First-principles data

| formula | system | functional | remark | result |
|---|---|---|---|---|
| 2H-MoSe₂ (space group P63/mmc) with Ti replacing 4.17% of the Mo atoms (6.7×10²⁰ cm⁻³) | neutral dopants periodically arranged in the layered bulk, cell fixed to the undoped r2SCAN+rVV10 one, spin-orbit interaction omitted | r2SCAN on r2SCAN+rVV10 geometries | the same calculation in HSE06 missed its lab check; the sampled k-points may miss some valleys | optical effective mass (undoped host with as many holes in jellium) 1.01 m_e; unscreened plasma energy (undoped host with as many holes in jellium) 1.36 eV |
| P-substituted Si₃Ge (P-4m2 host, 1.04% P occupancy of the Si sites, 3.8×10²⁰ dopants per cm³) | ordered alloy, neutral-dopant supercell, site adjacent to 4 Si atoms, cell held at the pristine r2SCAN lattice, -42m point symmetry at the site, spin-orbit coupling omitted | r2SCAN | the same calculation in HSE06 missed its lab check; another form is close in energy, and other methods may prefer it; the sampled k-points may miss some valleys | optical effective mass (undoped host with as many electrons in jellium) 0.432 m_e; unscreened plasma energy (undoped host with as many electrons in jellium) 1.10 eV |
| InAlP₂, P-4m2 phase, with 1.56% of P replaced by C (3.4 × 10^20 cm^-3) | ordered alloy, periodically repeated neutral dopants, lattice constants fixed at the undoped r2SCAN values, no SOC | r2SCAN | the same calculation in HSE06 missed its lab check | optical effective mass (undoped host with as many holes in rigid bands) 0.589 m_e; unscreened plasma energy (undoped host with as many holes in rigid bands) 0.893 eV |
| GaP (F-43m) with 6.25% of the P atoms replaced by Ge (1.5×10²¹ cm⁻³) | non-SOC calculation, ordered array of neutral impurities, host at its undoped r2SCAN lattice constants | LAK on r2SCAN geometries | the same calculation in HSE06 missed its lab check | optical effective mass (undoped host with as many holes in rigid bands) 0.510 m_e; unscreened plasma energy (undoped host with as many holes in rigid bands) 2.04 eV |